Formula; Symmetry; Case; Method; Remark; Result
silanol-terminated SiO2 (α-cristobalite, (101) face) with 4.9 single ≡Si–OH sites per nm²; -; "C atom (in C2H6InO3; bonded to 3 H and In) of the adsorbed product of the step O-InMe2* + O3 → O-InMe(CH2-OOOH)* (earlier: InMe3 binds at O-H and loses Me as CH4), 0.61 nm⁻² coverage"; HSE06 ΔSCF on r2SCAN+rVV10 geometries; "its lab check passed, but had no case like this; the product may have lower forms"; core-level C 1s binding energy (from the vacuum level of the adsorbate-free surface, calibrated to one measured line) 289.48 eV
bare ruthenium(0001); -; TaCl5 adsorbed, at a gas pressure of 10 Pa, in a 1.01 nm² simulation cell; transition-state theory on rev-vdW-DF2//r2SCAN+rVV10; this method missed its lab check on desorption; log10 of the equilibrium fractional coverage by the intact molecule, ignoring reactions (250 °C) 0.0
amorphous HfO2 with 6.7 OH/nm²; -; "tetrakis(dimethylamido)hafnium adsorbed on a full inhibitor layer of hexanethiol (bound by HexSH + OH* → C6H13S* + H2O; 4.2 per nm²), less one molecule per cell,, 1.19 nm² supercell"; transition-state theory on ωB97M-V//r2SCAN+rVV10; "not checked against measurements; one patch of a glass that a learned potential made; the reference layer relaxed to a lower form; with estimated vibrations"; "Arrhenius activation energy of molecular desorption (250 °C) 0.80 eV; log10 of the rate constant of molecular desorption in s⁻¹ (150 °C) 9.6; log10 of the rate constant of molecular desorption in s⁻¹ (250 °C) 11.4; log10 of the rate constant of molecular desorption in s⁻¹ (350 °C) 12.6"
gaseous WF5(OEt); -; -; PBE0-D3(BJ); -; "shortest W-F distance (centre to ligand) 1.843 Å; longest W-F distance (centre to ligand) 1.857 Å; W-O distance (centre to ligand) 1.807 Å; intrinsic atomic orbital charge on the central W 2.38 e; Bader charge on the central W 3.49 e"
Ti(N(CH3)2)2(NH)Cl adsorbed on N/Ti-terminated TiN(100); -; -; RPBE//rev-vdW-DF2; the same calculation in rev-vdW-DF2 missed its lab check; formation energy (against Ti(s), CH4(g), NH3(g), HCl(g) and H2(g)) 1.42 eV
Σ51 (117)[1-10] symmetric tilt coincidence site lattice boundary in fcc Ag; -; -; RPBE; "not checked against measurements; the cut leaves faces that lie above the crystal's plain ones"; work of separation 1.07 J/m²
diamond-cubic Ge; Fd-3m; (S_Ge + V_Ge) complex, at the experimental lattice parameters, charge state -2; DFT (r2SCAN); -; "Bader charge of Ge (mean over 3 atoms 2.7 Å from the defect's centre) 0.09 e; Bader charge of Ge (mean over 3 atoms 3.1 Å from the defect's centre) 0.24 e; Bader charge of Ge (mean over 6 atoms 4.1 Å from the defect's centre) -0.02 e; Bader charge of Ge (mean over 3 atoms 5.0 Å from the defect's centre) -0.03 e"
Te-doped tetragonal ZrO2 (P42/nmc) with 12.5% of the cation sites substituted; -; fully relaxed, single Zr28Te4O64 SQS; DFT-PBEsol; "not checked against measurements; the cell is held, and may deform if free"; mean optical permittivity 5.88
the reaction Rh(C2H5)F* → RhF* + C2H5* on Al/Rh-terminated RhAl(110); -; -; r2SCAN+rVV10//rev-vdW-DF2; this method puts whole depositions too far uphill; reaction energy (each species adsorbed separately) 0.78 eV
a Si dangling bond (backed by two Si and one O) near the interface of La-doped HfO2/SiO2 on Si(001); -; 0.4 Å into the Si from interface 4, the lower (001) face of Si against SiO2; hybrid DFT (HSE06); "one site in one model; this method failed its lab check"; "vertical level above valence band of Si (charge -1 to 0) 0.58 eV; relaxation energy after the vertical transition (charge -1 to 0) 0.55 eV; mass-weighted displacement ΔQ between the charge states (0/-1) 3.3 amu^½ Å"
hydroxylated monoclinic ZrO2(-111), with 4.5 bridging OH per nm²; -; "C atom (in CH3O3S; bonded to 3 H and S) of reacted MeSO3H (split into CH3O3S (on Zr) and H (on O)), coverage 0.75 per nm²"; r2SCAN+rVV10; other products may be lower; "bond length C-H 1.09 Å; bond length C-S 1.76 Å; height above the adsorbate-free surface's top heavy atom 2.8 Å"
Lu-substituted R3m InGaZnO4 (Zn-site fraction 6.25%, dopant density 7.7×10²⁰ cm⁻³); -; crystalline, Ga and Zn in distinct layers, ordered neutral dopants, lattice constants fixed at pristine r2SCAN values, SOC neglected; LAK on r2SCAN geometries; the same calculation in HSE06 missed its lab check; "Fermi level above the valence band edge 3.015 eV; rise of the absorption edge 1.046 eV; optical effective mass of the electrons 0.396 m_e; unscreened plasma energy 1.63 eV"